Calculated properties

formula  symmetry  theory  result
ScZrAsTe  R3m, rhombohedral  r2SCAN+rVV10  rigidity modulus 61 GPa; Young's modulus 151 GPa
Zn$_{3}$SiAs$_{2}$Se$_{2}$  P$\bar{4}$m2, tetragonal  DFT (r2SCAN)  magnetization M 0.00 μB per atom
Ti$_{6}$Ru$_{6}$AsP$_{5}$  P$\bar{6}$2m, hexagonal  r2SCAN+rVV10  magnetization M 0.00 μB per atom
InGaAlSb3  Imm2  r2SCAN+rVV10  rigidity modulus 29 GPa; Young's modulus 73 GPa